DFT results

Compound  Case  Theory  Remark  net Bader charge of the reacting Ru atom at the TS [e]  net Bader charge of the reacting C atom at the TS [e]  net Bader charge of the reacting H atom at the TS [e]
bare ruthenium(0001)  reaction Ru(EtCp)2 → C14H17Ru* + H* (by C-H scission; Ru(EtCp)2 = bis(ethylcyclopentadienyl)ruthenium) at a full inhibitor layer of ethanethiol (bound by EtSH → C2H5S* + ½ H2; 6.3 per nm²), less one molecule per cell,, 1.57 nm² surface unit cell  r2SCAN+rVV10  an unconfirmed saddle  0.14  -0.17  -0.06